Simulation summary

At the hybrid DFT (HSE06) level, tetragonal AgAlZr2 (P4/mmm) (+0.5% uniaxial strain along [110]) shows a mean carrier speed at the Fermi energy of 4.153 10⁵ m/s, an E(ε) − E(0) of 0.080 meV/atom and a σ (uniaxial, tension positive) of 0.460 GPa.
At the hybrid DFT (HSE06) level, rhombohedral RuTa2W4 (R-3m) shows an electronic density of states near the Fermi level (within about 0.2 eV) of 0.385 states/eV per atom.